DFT results

Task: estimate the r2SCAN ΔSCF on r2SCAN+rVV10 geometries result for a Si atom (in Cl5Si2; bonded to 3 Cl and Si) of the adsorbed product of the step O-H* + Si2Cl6 → O-Si(SiCl3)Cl2* + HCl (SiCl3 = trichlorosilyl) on hydroxylated β-Ga2O3(010) (5.8 terminal OH/nm², 5.8 bridging OH/nm²) (at a coverage of 0.73/nm²) (remark: not checked against measurements; the product may have lower forms).
Answer: core-level Si 2p3/2 binding-energy shift (relative to Si bonded to 3 Cl and Si in gaseous Si2Cl6) -1.55 eV, initial-state part of the Si 2p3/2 shift (relative to Si bonded to 3 Cl and Si in gaseous Si2Cl6) -0.73 eV and final-state (screening) part of the Si 2p3/2 shift (relative to Si bonded to 3 Cl and Si in gaseous Si2Cl6) -0.82 eV

Task: estimate the PBEsol ΔSCF on r2SCAN+rVV10 geometries result for a Si atom (in SiH3; bonded to 3 H, and to O of the surface) of the adsorbed product of the step O-H* + SiH3(NiPr2) → O-SiH3* + HNiPr2 on hydroxylated α-quartz SiO2(10-10) with 7.6 vicinal silanol groups per nm² (at a coverage of 0.76/nm²) (remark: not checked against measurements; the product may have lower forms).
Answer: core-level Si 2p3/2 binding-energy shift (relative to Si bonded to 3 H and N in gaseous SiH3(NiPr2)) 0.91 eV

Task: estimate the r2SCAN ΔSCF on r2SCAN+rVV10 geometries result for a Si atom (bonded to H and 3 Cl, and to O of the surface) of intact adsorbed SiHCl3 on hydroxylated anatase TiO2(001) slab with 4.7 terminally bound OH per nm² of surface (at a coverage of 0.78/nm²) (remark: not checked against measurements; the real surface's full reconstruction is left out).
Answer: core-level Si 2p3/2 binding-energy shift (relative to Si bonded to H and 3 Cl in gaseous SiHCl3) -1.45 eV, initial-state part of the Si 2p3/2 shift (relative to Si bonded to H and 3 Cl in gaseous SiHCl3) -0.07 eV and final-state (screening) part of the Si 2p3/2 shift (relative to Si bonded to H and 3 Cl in gaseous SiHCl3) -1.38 eV

Task: estimate the PBEsol ΔSCF on r2SCAN+rVV10 geometries result for a Si atom (bonded to 3 O and C) of intact adsorbed (3-aminopropyl)triethoxysilane on uncovered (0001) face of ruthenium (at a coverage of 0.63/nm²) (remark: not checked against measurements).
Answer: core-level Si 2p3/2 binding-energy shift (relative to Si bonded to 3 O and C in gaseous APTES, after adding the adsorbate-free surface's work function) 0.88 eV

Q: What does r2SCAN ΔSCF on r2SCAN+rVV10 geometries give for a Si atom (in C3H9Si; bonded to 3 C, and to F of the surface) of reacted SiMe3Cl (split into C3H9FSi (with F from the slab, with no bond to the surface) and Cl (on In)) on fluorinated (111)-oriented bixbyite In2O3 surface with 3.4 μ-F per nm² (at a coverage of 0.56/nm²) (remark: not checked against measurements; other products may be lower)?
A: The core-level Si 2p3/2 binding-energy shift (relative to Si bonded to 3 C and Cl in gaseous SiMe3Cl) is 0.28 eV, the initial-state part of the Si 2p3/2 shift (relative to Si bonded to 3 C and Cl in gaseous SiMe3Cl) is 0.97 eV and the final-state (screening) part of the Si 2p3/2 shift (relative to Si bonded to 3 C and Cl in gaseous SiMe3Cl) is -0.69 eV.

Task: estimate the r2SCAN ΔSCF on r2SCAN+rVV10 geometries result for a Si atom (bonded to 3 I, and to O of the surface) of intact adsorbed SiI4 on hydroxylated monoclinic HfO2 (-111) facet with 2.3 terminal OH and 2.3 μ-OH groups per nm² (at a coverage of 0.76/nm²) (remark: not checked against measurements; partly dissociated, with a bond stretched by over 18%; at best metastable, as a reacted form is lower).
Answer: core-level Si 2p3/2 binding-energy shift (relative to Si bonded to 4 I in gaseous SiI4) -1.00 eV, initial-state part of the Si 2p3/2 shift (relative to Si bonded to 4 I in gaseous SiI4) -0.10 eV and final-state (screening) part of the Si 2p3/2 shift (relative to Si bonded to 4 I in gaseous SiI4) -0.90 eV

Task: estimate the PBEsol ΔSCF on r2SCAN+rVV10 geometries result for a Si atom (in C3H9Si; bonded to 3 C, and to 3 Ta of the surface) of reacted SiMe3Cl (split into C3H9Si (on Ta) and Cl (on Ta)) on bare Ta(110) (coverage 0.81 per nm²) (remark: not checked against measurements; other products may be lower).
Answer: core-level Si 2p3/2 binding-energy shift (relative to Si bonded to 3 C and Cl in gaseous SiMe3Cl, after adding the adsorbate-free surface's work function) -2.15 eV

Task: estimate the PBEsol ΔSCF on r2SCAN+rVV10 geometries result for a Si atom (bonded to 2 C and 2 N, and to O of the surface) of intact adsorbed SiMe2(NMe2)2 on bare (0001)-oriented slab of hexagonal La2O3 (at a coverage of 0.83/nm²) (remark: not checked against measurements; a little less sure, as it converged slowly).
Answer: core-level Si 2p3/2 binding-energy shift (relative to Si bonded to 2 N and 2 C in gaseous SiMe2(NMe2)2) -0.95 eV

Q: What does PBEsol ΔSCF on r2SCAN+rVV10 geometries give for a Si atom (in C4H12NSi; bonded to 2 H and N, and to Si of the surface) of the adsorbed product of the step Si-H* + SiH2(NEt2)2 → Si-SiH2(NEt2)* + HNEt2 on Si0.5Ge0.5(100)-(2×1), with one H on each dimer atom (coverage 0.82 per nm²) (remark: not checked against measurements; one random arrangement of the alloy; the product may have lower forms)?
A: The core-level Si 2p3/2 binding-energy shift (relative to Si bonded to 2 H and 2 N in gaseous SiH2(NEt2)2) is -1.20 eV.

Q: What does r2SCAN ΔSCF on r2SCAN+rVV10 geometries give for a Si atom (bonded to 4 Br, and to Ir of the surface) of intact adsorbed SiBr4 on uncovered (111) face of iridium (at a coverage of 0.98/nm²) (remark: not checked against measurements; at best metastable, as a reacted form is lower)?
A: The core-level Si 2p3/2 binding-energy shift (relative to Si bonded to 4 Br in gaseous SiBr4, after adding the adsorbate-free surface's work function) is -2.97 eV, the initial-state part of the Si 2p3/2 shift (relative to Si bonded to 4 Br in gaseous SiBr4, after adding the adsorbate-free surface's work function) is -0.14 eV and the final-state (screening) part of the Si 2p3/2 shift (relative to Si bonded to 4 Br in gaseous SiBr4, after adding the adsorbate-free surface's work function) is -2.83 eV.

Task: estimate the PBEsol ΔSCF on r2SCAN+rVV10 geometries result for a Si atom (bonded to 3 Cl and Si) of intact adsorbed Si2Cl6 on clean (-111)-oriented monoclinic ZrO2 surface (at a coverage of 0.75/nm²) (remark: not checked against measurements; at best metastable, as a reacted form is lower).
Answer: core-level Si 2p3/2 binding-energy shift (relative to Si bonded to 3 Cl and Si in gaseous Si2Cl6) -1.67 eV

Task: estimate the RPBE ΔSCF on r2SCAN+rVV10 geometries result for a Si atom (in Cl2Si; bonded to 2 Cl, and to 2 Pt of the surface) of reacted SiH2Cl2 (split into Cl2Si (on Pt) and 2 × H (on Pt)) on bare Pt(111) (coverage 0.94 per nm²) (remark: not checked against measurements; other products may be lower).
Answer: core-level Si 2p3/2 binding-energy shift (relative to Si bonded to 2 H and 2 Cl in gaseous SiH2Cl2, after adding the adsorbate-free surface's work function) -2.39 eV